Ru(0001) slab with an ordered (2×2) overlayer of O adatoms in threefold hcp positions (¼ monolayer), surface O atom (bonded to 3 Ru, and to Al of the adsorbate; 0.1 Å above the adsorbate-free surface's top heavy atom) beside intact adsorbed AlMe3, coverage 0.99 × 10¹⁴ cm⁻²
functional: r2SCAN+rVV10
remark: partly dissociated, with a bond stretched by over 18%; at best metastable, as a reacted form is lower
smallest bonded O–Ru distance: 2.02 Å
longest O–Ru bond length: 2.15 Å
d(O–Al_ads): 1.86 Å